Crystal; Symmetry; System; observed; Method; Remark; Result
Bi2LaO4I; P4/mmm, tetragonal; -; -; SCAN; -; formation enthalpy -2.08 eV per atom
wolframite-type scandium orthoniobate; -; ε_biax = +3% in the (001) plane; -; r2SCAN meta-GGA; -; "longest Sc–neighbour distance in the first coordination sphere 2.276 Å; strain perpendicular to the (001) plane -2.527 %"
TlAgS2; P-4m2, tetragonal; -; -; HSE06 hybrid DFT; -; calculated minimum direct band gap 0.423 eV
defect chalcopyrite cadmium gallium sulfide; -; -; "band gap 3.44 eV (298 K, direct; nature of gap disputed, absorption)"; HSE06 hybrid DFT; -; calculated electronic band gap 3.26 eV
SrSnSe2; Cm; -; -; r2SCAN meta-GGA; -; calculated minimum direct band gap 0.693 eV
BiPb2Sr; P4/mmm, tetragonal; -; -; PET-MAD-S 1.6 (machine-learned potential); without LO-TO splitting; ω_max(Γ) 121 cm^-1
In4NAs2Sb; P3m1, trigonal; -; -; HSE06 hybrid DFT; -; cell volume per atom 26.4 Å³/atom
CdScCsBr6; P312, trigonal; lattice fixed to that of CsScCdCl6; -; GAM; -; "direction-averaged optical dielectric constant 3.487; direction-averaged n(0) 1.867; double refraction (n_e − n_o) -0.130"
PbSnHf4As6; I-42m, tetragonal; lattice fixed to that of Hf4PbGeAs6; -; PET-OMat-S (machine-learned potential); without LO-TO splitting; ω_max(Γ) 247 cm^-1
Ir3BaB2; P6/mmm, hexagonal; -; -; HSE06 hybrid DFT; -; formation enthalpy -0.51 eV per atom
NiZrSi; I4/mmm, tetragonal; -; -; r2SCAN meta-GGA; -; formation enthalpy -0.87 eV per atom
MgZnZr2Rh2; Imma; -; -; HSEsol; -; cell volume per atom 16.6 Å³/atom